First-principles data

Calculations on a (0 0 1)-oriented GdCoGa5 surface (space group P4/mmm, #123) with r2SCAN meta-GGA yield a surface energy γ of 1.12 J m⁻².
With diffusion Monte Carlo on cohesion (with LDA's fixed nodes), we obtain for RbBS3 (space group P2_1/c, #14) a cohesive energy E_coh from diffusion quantum Monte Carlo of 3.99 eV atom⁻¹.